Q: What does r2SCAN+rVV10 give for the reaction O-SiMe3* + ZrCp(NMe2)3 → O-Zr(C5H5)(NMe2)2* + SiMe3(NMe2) (inhibitor's displacement; following O-H* + SiMe3(NMe2) → O-SiMe3* + HNMe2; the grafted Si is bonded to one O of the surface) on α-cristobalite SiO2(101) surface with a single-silanol density of 4.9 nm⁻² (1.63 nm² supercell) (remark: not checked against measurements; a lower path may exist; includes a rearrangement after desorption)?
A: The overall energy barrier including desorption (largest rise from any state to a later one) is 2.19 eV.